Simulation summary

| Compound | System | Functional | Remark | Maximum depth d_max of Xe below the topmost host atom (negative above it) [Å] | Distance of closest approach between the projectile and any Hf atom [Å] | Distance of closest approach between the projectile and any O atom [Å] | max. recoil energy (target O atoms) [eV] | max. recoil energy (target Hf atoms) [eV] |
|---|---|---|---|---|---|---|---|---|
| bare monoclinic HfO2(-111) | one impact of a neutral 50 eV Xe atom, incident along the normal, aimed at a point 0.1 Å from the highest Hf atom, on a line that passes 1.69 Å from O at the top and 0.10 Å from Hf 0.9 Å below the top, slab at 0 K | r2SCAN molecular dynamics | one trajectory, not a mean | -0.56 | 1.69 | 2.14 | 8.55 | 35.48 |